First-principles data

In2WN4 (R-3), interstitial Cu
functional: r²SCAN
remark: may include the filling of a band
binding energy for single-Cu insertion: -2.12 eV

PdCu2Be6 (No. 141)
functional: r²SCAN+rVV10
mass per unit volume: 5.80 g/cc
decomposition energy (negative if stable): -1 meV per atom
cohesive energy E_c: 4.25 eV per atom
electronic DOS g(E_F): 0.20 per eV per atom